Simulation summary

AlBaMg11 (space group #12) was studied in r2SCAN, where its width of the hyperbolic region equals 0.00 eV and its mean ε2 over 800–2500 nm (interband only, no Drude term) equals 67. Pd2InSn (space group Pmmn) was studied in r2SCAN, where its width of the hyperbolic region equals 0.33 eV and its mean ε2 over 800–2500 nm (interband only, no Drude term) equals 25. Within r2SCAN, BiGaIn4 (space group #123) is found to have a width of the hyperbolic region of 0.00 eV and a mean ε2 over 800–2500 nm (interband only, no Drude term) of 77. Within r2SCAN+rVV10, Hf3In2Se6 (space group #12) is found to have a width of the hyperbolic region of 0.45 eV and a mean ε2 over 800–2500 nm (interband only, no Drude term) of 3.4. Within r2SCAN, PPd2 (space group #62) is found to have a width of the hyperbolic region of 0.00 eV and a mean ε2 over 800–2500 nm (interband only, no Drude term) of 34. In3La3Pd2Rh (space group #189) was studied in r2SCAN, where its width of the hyperbolic region equals 0.00 eV and its mean ε2 over 800–2500 nm (interband only, no Drude term) equals 33. Within r2SCAN, CuMg3Y (space group #107) is found to have a width of the hyperbolic region of 0.00 eV and a mean ε2 over 800–2500 nm (interband only, no Drude term) of 29. Within r2SCAN, CaMg7Al5 (space group Imm2) is found to have a width of the hyperbolic region of 0.00 eV and a mean ε2 over 800–2500 nm (interband only, no Drude term) of 76. AuIr4Y5 (space group #123) was studied in r2SCAN, where its width of the hyperbolic region equals 0.00 eV and its mean ε2 over 800–2500 nm (interband only, no Drude term) equals 48. Within r2SCAN, S3Sc6Se2Te (space group #12) is found to have a width of the hyperbolic region of 0.75 eV and a mean ε2 over 800–2500 nm (interband only, no Drude term) of 19. Within r2SCAN, ordered Mg1.5Zn4.5Pd (space group #71) is found to have a width of the hyperbolic region of 0.00 eV and a mean ε2 over 800–2500 nm (interband only, no Drude term) of 55. N2NbZr (space group #57) was studied in r2SCAN, where its width of the hyperbolic region equals 0.56 eV and its mean ε2 over 800–2500 nm (interband only, no Drude term) equals 15. Within r2SCAN, AuCa2Ga4Ir3 (space group #115) is found to have a width of the hyperbolic region of 0.00 eV and a mean ε2 over 800–2500 nm (interband only, no Drude term) of 50. Within r2SCAN, Y5RuAg4 (space group P4/mmm) is found to have a width of the hyperbolic region of 0.00 eV and a mean ε2 over 800–2500 nm (interband only, no Drude term) of 27. Within r2SCAN, Cu2Ge2LaY (space group #164) is found to have a width of the hyperbolic region of 0.00 eV and a mean ε2 over 800–2500 nm (interband only, no Drude term) of 24. Y2Mg3Zn2 (space group C2/m) was studied in r2SCAN, where its width of the hyperbolic region equals 0.00 eV and its mean ε2 over 800–2500 nm (interband only, no Drude term) equals 44. Within r2SCAN, SrLaMg2 (space group P4/mmm) is found to have a width of the hyperbolic region of 0.00 eV and a mean ε2 over 800–2500 nm (interband only, no Drude term) of 37. Within r2SCAN, LaGaSi (space group P63/mmc) is found to have a width of the hyperbolic region of 0.00 eV and a mean ε2 over 800–2500 nm (interband only, no Drude term) of 37. Within r2SCAN, GaTa5 (space group #65) is found to have a width of the hyperbolic region of 0.00 eV and a mean ε2 over 800–2500 nm (interband only, no Drude term) of 47. Fe3Mo2Ni (space group #194) was studied in r2SCAN, where its width of the hyperbolic region equals 0.00 eV and its mean ε2 over 800–2500 nm (interband only, no Drude term) equals 68. Within r2SCAN, Ca2IrGa2 (space group C2/c) is found to have a width of the hyperbolic region of 0.00 eV and a mean ε2 over 800–2500 nm (interband only, no Drude term) of 33. Within r2SCAN, BaGa6Ir4 (space group #187) is found to have a width of the hyperbolic region of 0.00 eV and a mean ε2 over 800–2500 nm (interband only, no Drude term) of 53. Mg6PtAu2 (space group Immm) was studied in r2SCAN, where its width of the hyperbolic region equals 0.00 eV and its mean ε2 over 800–2500 nm (interband only, no Drude term) equals 27. Within r2SCAN, InPd5Y2 (space group #107) is found to have a width of the hyperbolic region of 0.00 eV and a mean ε2 over 800–2500 nm (interband only, no Drude term) of 48. Within r2SCAN, DyCu2Ge2 (space group I4/mmm) is found to have a width of the hyperbolic region of 0.00 eV and a mean ε2 over 800–2500 nm (interband only, no Drude term) of 26. Within r2SCAN, Au4CaGa2In (space group #166) is found to have a width of the hyperbolic region of 0.00 eV and a mean ε2 over 800–2500 nm (interband only, no Drude term) of 47. Within r2SCAN, AlGa2Zn (space group #123) is found to have a width of the hyperbolic region of 0.00 eV and a mean ε2 over 800–2500 nm (interband only, no Drude term) of 54. Al4Ga3Sr (space group #123) was studied in r2SCAN, where its width of the hyperbolic region equals 0.00 eV and its mean ε2 over 800–2500 nm (interband only, no Drude term) equals 32. BiLa6Zn5 (space group #65) was studied in r2SCAN, where its width of the hyperbolic region equals 0.00 eV and its mean ε2 over 800–2500 nm (interband only, no Drude term) equals 39. Within r2SCAN, D019 Fe3Ga (space group #194) is found to have a width of the hyperbolic region of 0.00 eV and a mean ε2 over 800–2500 nm (interband only, no Drude term) of 33. Ni2CuIn (space group I4/mmm) was studied in r2SCAN, where its width of the hyperbolic region equals 0.00 eV and its mean ε2 over 800–2500 nm (interband only, no Drude term) equals 24. Within r2SCAN, Hf4ZnAlC2 (space group P-6m2) is found to have a width of the hyperbolic region of 0.00 eV and a mean ε2 over 800–2500 nm (interband only, no Drude term) of 26.